First-principles data

CsCaTiBr6 (space group C2) / r2SCAN+U+rVV10 / ⟨q_Bader⟩(Cs) 0.88 e / ⟨q_Bader⟩(Ca) 1.56 e / ⟨q_Bader⟩(Ti) 1.83 e / ⟨q_Bader⟩(Br) -0.71 e
Sn₂CdLi₄S₇ (space group Cc) / r2SCAN / ⟨q_Bader⟩(Li) 0.89 e / ⟨q_Bader⟩(Cd) 0.95 e / ⟨q_Bader⟩(Sn) 1.62 e / ⟨q_Bader⟩(S) -1.11 e
C₂₂H₁₈CdN₈O₈ (space group P-1) / r2SCAN+rVV10 / EFG tensor eigenvalue Vzz for Cd 9.54 ×10²¹ V/m² / quadrupole asymmetry parameter for cadmium 0.24
GaPdTb (space group Pnma) / r2SCAN / per-atom electron population of the occupied Tb(5d) states 2.0 / EF-referenced center of mass of the occupied Tb 5d partial DOS -2.50 eV / per-atom electron population of the occupied Pd(4d) states 9.2 / EF-referenced center of mass of the occupied Pd 4d partial DOS -3.58 eV / per-atom electron population of the occupied Ga(4s) states 1.2 / EF-referenced center of mass of the occupied Ga 4s partial DOS -6.62 eV
CoNi3Pt (space group P21/m) / r2SCAN / d ln M/d ln V 0.53 / bulk modulus of elasticity 219 GPa
EuPdSbO6 (space group P-31c) / r2SCAN / calculated band-gap energy 0.32 eV
Ni₄Sc₃P₄ (space group Immm) / r2SCAN / EFG tensor eigenvalue Vzz for Ni 1.16 ×10²¹ V/m² / quadrupole asymmetry parameter for nickel 0.51 / abs(CQ) for Ni 4.54 MHz / highest NQR transition frequency for Ni 2.36 MHz
MnK₂O₄ (space group Pnma) / r2SCAN+U / average Bader volume of K 19.0 Å3 / average Bader volume of Mn 7.3 Å3 / average Bader volume of O 17.3 Å3
SnAgTi (space group P6₃/mmc) / r2SCAN / magnetization M 0.00 μ_B/atom
V2Rh5Pt5 (space group C2/m) / r2SCAN / imaginary part of the dielectric constant due to interband transitions at 3 eV 18 / imaginary part of the dielectric constant due to interband transitions at 5 eV 5.0
Sn₂In₂RbBr₇ (space group Imm2) / r2SCAN+rVV10 / ΔE(VB1–VB2) 0.20 eV
Mg₂YLa (space group Fm-3m) / r2SCAN / ⟨q_Bader⟩(La) 0.61 e / ⟨q_Bader⟩(Y) 0.98 e / ⟨q_Bader⟩(Mg) -0.80 e
Ti2RhSn (space group P4/mmm) / r2SCAN / intraband plasma frequency 3.74 eV / root-mean-square Fermi velocity 3.95 ×10⁵ m/s / resistivity–mean free path product (ρλ) 14.4 ×10⁻¹⁶ Ω m² / lowest plasma frequency ωp 2.44 eV / largest principal value of ωp 4.25 eV / product of bulk resistivity and mean free path (ρ0λ) along the optimal axis 11.4 ×10⁻¹⁶ Ω m²
Pb₂Ca₃Sr (space group Pmc2₁) / r2SCAN / heat of formation -0.73 eV atom⁻¹
YVMnGe2 (space group I-4m2) / r2SCAN / volume-specific absorption cross-section σ_abs/V of a small sphere in H₂O (400–700 nm) 13 μm²/μm³ / volume-specific absorption cross-section σ_abs/V of a small sphere in H₂O (700–1350 nm) 4.9 μm²/μm³
Sc2Ni2Sn3 (space group Cmcm) / r2SCAN / R at λ = 450 nm 50 % / R at λ = 550 nm 48 % / R at λ = 633 nm 49 % / R at λ = 650 nm 50 %